First-principles data

A substitutional niobium impurity in Si (charge 0, spin 1/2, about D2d symmetry, nucleus: Si with 4 Si at 2.35 to 2.36 Å, 7.7 Å from the atom with the most spin, mean of 8 alike) was studied in DD-PBE0 on HSE06 geometries (remark: the isotropic part lacks core polarization), where its Si-29 contact hyperfine constant equals -1.58 MHz and its ²⁹Si dipolar hyperfine coupling T (A∥ = a_iso + 2T) equals 0.08 MHz.